Computed values

According to r2SCAN, CaMg3C6 (Pm, #6) has a mean distance from Mg to its 5 nearest neighbours of 2.332 Å and a mean distance from Ca to its 5 nearest neighbours of 2.473 Å.